Computed values

r2SCAN with a full core hole gives an O atom (neighbours Ga at 1.82 Å (which has 4 O), Ga at 1.89 Å (3 O), In at 2.06 Å (5 O); 3.01 Å from the defect) at an O vacancy (charge 0; the missing O was bonded to 2 In, 1 Ga and 1 Zn; nearest metals Ga at 1.4 Å, Zn at 1.6 Å, In at 2.5 Å, In at 2.9 Å and Ga at 3.1 Å) in InGaZnO4 (amorphous, low density, 5.53 g/cm³) (remark: such values missed their lab check; a learned potential made the glass) a shift of the onset of the O K-edge absorption (relative to the same atom without the defect) of -0.63 eV and a shift of the centroid of the O K-edge absorption (relative to the same atom without the defect) of 0.00 eV.